DFT results

| Formula | Case | Method | Remark | Result |
|---|---|---|---|---|
| a free-standing (101) film of 5 cation layers cut from tetragonal (P42/nmc) Hf0.5Zr0.5O2 | indexed on a 3.6 × 3.6 × 5.2 Å cell, Hf and Zr in alternate planes, with 2 H2O taken up on each face per 45 Å² cell | r2SCAN on r2SCAN+rVV10 geometries | the same calculation in r2SCAN+rVV10 missed its lab check; it may have no barrier to the lower form; only metastable | surface formation energy (mean of both faces, relative to the crystal and free H2O at 0 K) 0.3 J m-2; ΔE per adsorbed H2O with respect to the clean film (negative when adsorption is favored) -1.382 eV |
| isolated slab with 6 metal-atom layers built from bulk P21/c HfO2 in the (010) orientation | 26 Å² surface cell, 1 HF added to each of the top and bottom faces | PBEsol on r2SCAN+rVV10 geometries | not checked against measurements | surface formation energy (mean of both faces, relative to the crystal and free HF at 0 K) 0.3 J m-2; total energy referenced to the bulk monoclinic (P21/c) crystal and isolated HF molecules at T = 0 K 94.6 meV per cation; ΔE per adsorbed HF with respect to the clean film (negative when adsorption is favored) -1.863 eV |
| (111)-cut slab of cubic ZrO2 (P-43m) with 4 cationic layers and vacuum on both sides | symmetry-restricted, without adsorbates | LDA on r2SCAN+rVV10 geometries | not checked against measurements; keeps its phase only while its symmetry is held | surface formation energy (mean of both faces) 1.4 J m-2; excess energy over the monoclinic bulk crystal (space group P21/c) 545.1 meV per cation; unsigned vacuum potential jump ΔV_vac between opposite faces 0.06 eV |